HfScNi$_4$Si$_4$ in Cmmm, no. 65 was studied in DFT-PBEsol, where its mean bond length at the Hf site for 16-fold coordination equals 2.957 angstrom.